Simulation summary

Task: estimate the transition-state theory with Eckart tunneling on CCSD(T)//ωB97X-D3(BJ) result for Pt(CH3)2(CO) + CH3OH → PtH(CH3O)(CH3)2(CO) (gas phase, oxidative addition) (remark: the same calculation in ωB97M-V missed its lab check on rates; may be far slower at low pressure; its basis overbinds saddles with such heavy atoms, so the barrier is probably too low).
Answer: log10 of the rate constant in cm³ molecule⁻¹ s⁻¹ (100 °C, high-pressure limit) -28.3, log10 of the rate constant in cm³ molecule⁻¹ s⁻¹ (200 °C, high-pressure limit) -25.4, log10 of the rate constant in cm³ molecule⁻¹ s⁻¹ (300 °C, high-pressure limit) -23.4 and log10 of the rate constant in cm³ molecule⁻¹ s⁻¹ (400 °C, high-pressure limit) -22.0

Q: What does transition-state theory with Eckart tunneling on ωB97M-V//ωB97X-D3(BJ) give for the gas-phase proton-transfer reaction MoCl4 + HBr → MoBrCl3 + HCl (remark: this method missed its lab check on rates)?
A: The log10 of the rate constant in cm³ molecule⁻¹ s⁻¹ (100 °C, high-pressure limit) is -20.6, the log10 of the rate constant in cm³ molecule⁻¹ s⁻¹ (200 °C, high-pressure limit) is -18.9, the log10 of the rate constant in cm³ molecule⁻¹ s⁻¹ (300 °C, high-pressure limit) is -17.7 and the log10 of the rate constant in cm³ molecule⁻¹ s⁻¹ (400 °C, high-pressure limit) is -16.9.

Task: estimate the transition-state theory with Eckart tunneling on PBE0-D3(BJ)//ωB97X-D3(BJ) result for the gas-phase protolysis SiCl2(CH3)2 + HCl → SiCl3CH3 + CH4 (remark: the same calculation in ωB97M-V missed its lab check on rates).
Answer: log10 of the rate constant in cm³ molecule⁻¹ s⁻¹ (100 °C, high-pressure limit) -37.5, log10 of the rate constant in cm³ molecule⁻¹ s⁻¹ (200 °C, high-pressure limit) -32.4, log10 of the rate constant in cm³ molecule⁻¹ s⁻¹ (300 °C, high-pressure limit) -29.0 and log10 of the rate constant in cm³ molecule⁻¹ s⁻¹ (400 °C, high-pressure limit) -26.7

Q: What does transition-state theory with Eckart tunneling on r²SCAN-D4//ωB97X-D3(BJ) give for Pt(CH3)2(CO)2 + Si2H6 → Pt(SiH3)2(CH3)2(CO)2 (gas phase, oxidative addition) (remark: the same calculation in ωB97M-V missed its lab check on rates; may be far slower at low pressure)?
A: The log10 of the rate constant in cm³ molecule⁻¹ s⁻¹ (100 °C, high-pressure limit) is -27.4, the log10 of the rate constant in cm³ molecule⁻¹ s⁻¹ (200 °C, high-pressure limit) is -24.8, the log10 of the rate constant in cm³ molecule⁻¹ s⁻¹ (300 °C, high-pressure limit) is -23.1 and the log10 of the rate constant in cm³ molecule⁻¹ s⁻¹ (400 °C, high-pressure limit) is -21.9.

Task: estimate the transition-state theory with Eckart tunneling on ωB97M-V//ωB97X-D3(BJ) result for the gas-phase ligand exchange Ru(EtCp)(dmpd) + AlCl3 → Ru(EtCp)Cl + Al(dmpd)Cl2 (dmpd: 2,4-dimethylpentadienyl) (remark: not checked against measurements; in ωB97M-V at 300 °C it's limited by the products' separation, so only an upper bound; overstated, as the saddle lies below the reactants; the pair may be trapped as a complex).
Answer: log10 of the rate constant in cm³ molecule⁻¹ s⁻¹ (100 °C, high-pressure limit) -30.8, log10 of the rate constant in cm³ molecule⁻¹ s⁻¹ (200 °C, high-pressure limit) -25.9, log10 of the rate constant in cm³ molecule⁻¹ s⁻¹ (300 °C, high-pressure limit) -22.7 and log10 of the rate constant in cm³ molecule⁻¹ s⁻¹ (400 °C, high-pressure limit) -20.4

Q: What does transition-state theory with Eckart tunneling on ωB97M-V//ωB97X-D3(BJ) give for the gas-phase insertion reaction of SiHCl with SiH(CH3)3 giving CH3SiH(CH3)SiHClCH3 (remark: this method missed its lab check on rates; may be far slower at low pressure)?
A: The log10 of the rate constant in cm³ molecule⁻¹ s⁻¹ (100 °C, high-pressure limit) is -25.6, the log10 of the rate constant in cm³ molecule⁻¹ s⁻¹ (200 °C, high-pressure limit) is -23.3, the log10 of the rate constant in cm³ molecule⁻¹ s⁻¹ (300 °C, high-pressure limit) is -21.8 and the log10 of the rate constant in cm³ molecule⁻¹ s⁻¹ (400 °C, high-pressure limit) is -20.7.

Q: What does transition-state theory with Eckart tunneling on PW6B95-D3(BJ)//ωB97X-D3(BJ) give for the gas-phase ligand exchange GeH3Cl + AlH3 → GeH4 + AlH2Cl (remark: not checked against measurements; overstated, as the saddle lies below the reactants)?
A: The log10 of the rate constant in cm³ molecule⁻¹ s⁻¹ (100 °C, high-pressure limit) is -11.6, the log10 of the rate constant in cm³ molecule⁻¹ s⁻¹ (200 °C, high-pressure limit) is -11.9, the log10 of the rate constant in cm³ molecule⁻¹ s⁻¹ (300 °C, high-pressure limit) is -12.0 and the log10 of the rate constant in cm³ molecule⁻¹ s⁻¹ (400 °C, high-pressure limit) is -12.1.